RbTl2NbSe4 in I-42m, No. 121, at 3 GPa by r2SCANh => calculated band-gap energy 2.44 eV
half-Heusler ScAuPb by HSE06 => calculated band-gap energy 0.21 eV
InAl3P2Sb2 in Cm, No. 8, using the GaAl3P2Sb2 cell parameters by BEEF-vdW => calculated band-gap energy 1.06 eV
CaBi2S4 in R-3m, No. 166 by mBEEF => calculated band-gap energy 1.65 eV
Co4PtNi in P6/mmm, No. 191, at 3 GPa by MS-B86bl => calculated band-gap energy 0.00 eV
Li2TlNO4 in I-42m, No. 121 by HSE06 => calculated band-gap energy 4.26 eV
AgCuAl2Se4 in I-42m, No. 121 by BEEF-vdW => calculated band-gap energy 0.62 eV
Li4SrP2 in R-3m, No. 166 by HSE06 => calculated band-gap energy 1.64 eV
ScZrNi2 in Fm-3m by r2SCAN => calculated band-gap energy 0.00 eV
CuCd2GaTe4 in I-42m, No. 121 by HSE06 => calculated band-gap energy 1.28 eV
CaMg2Ni2 in I4/mmm by HSE06 => calculated band-gap energy 0.00 eV
BeGaAlSe4 in I-4 by DD-r2SCANH => calculated band-gap energy 3.25 eV